## Hf3ZrN4 in I4/mmm
PBE results
density of states within about 0.4 eV of the Fermi level: 0.309 states/eV per atom

## lautite (CuAsS) in Pnma
RPBE results
density of states within about 0.4 eV of the Fermi level: 0.094 states/eV per atom

## Co3V2Si4 in P-3m1
r2SCAN results
density of states within about 0.4 eV of the Fermi level: 0.415 states/eV per atom

## hexagonal Hf5ZrN6 in P-6m2, hexagonal
PBEsol results
density of states within about 0.4 eV of the Fermi level: 0.243 states/eV per atom
shear modulus (Hill average): 173.2 GPa
Young's modulus (Hill average): 431.3 GPa
elastic constant C11: 547.5 GPa
elastic constant C12: 155.4 GPa
elastic constant C13: 140.1 GPa

## bcc Nb
PBEsol results
remark: doubtful
density of states within about 0.4 eV of the Fermi level: 1.355 states/eV per atom

## Si2CGe in P3m1, neutral C-on-Si antisite (3-fold site), 36-atom cell
PBE results
density of states within about 0.4 eV of the Fermi level: 0.237 states/eV per atom

## hexagonal TaNb3C4 in P-6m2, hexagonal, Hf dopant on a Nb site (site 2 of 2), 1 in 12
PBE results
density of states within about 0.4 eV of the Fermi level: 0.375 states/eV per atom

## WVN2 in P63/mmc, neutral W vacancy, 32-atom cell
PBE results
density of states within about 0.4 eV of the Fermi level: 0.259 states/eV per atom

## cubic PaSO in F-43m, cubic
r2SCAN results
density of states within about 0.4 eV of the Fermi level: 1.321 states/eV per atom
highest zone-centre vibration of the computed cell: 372.9 cm⁻¹

## tetragonal Co3S4 in I4_1/amd, tetragonal
r2SCAN results
density of states within about 0.4 eV of the Fermi level: 0.599 states/eV per atom

## Pt2Cd3Ga in Pn-3m
PBEsol results
remark: doubtful
density of states within about 0.4 eV of the Fermi level: 0.379 states/eV per atom

## cubic K2WCl6 in Fm-3m, cubic
PBEsol results
density of states within about 0.4 eV of the Fermi level: 0.725 states/eV per atom

## trigonal Al6N5P in P3m1, trigonal
revPBE results
density of states within about 0.4 eV of the Fermi level: 0.077 states/eV per atom

## hexagonal NbWS2Se2 in P-6m2, hexagonal, Sb dopant on a S site, 25% Sb
r2SCAN+D3(BJ) results
density of states within about 0.4 eV of the Fermi level: 0.361 states/eV per atom

## Co4Ni3Cu5 in Pmm2
r2SCAN results
density of states within about 0.4 eV of the Fermi level: 0.791 states/eV per atom
spin polarisation near the Fermi level: -61.61 %
largest spin moment on one atom: 1.990 μB

## Al4Hf2C5 in R-3m, neutral C vacancy (next to 3 Al and 3 Hf), 33-atom cell
PW91 results
density of states within about 0.4 eV of the Fermi level: 0.136 states/eV per atom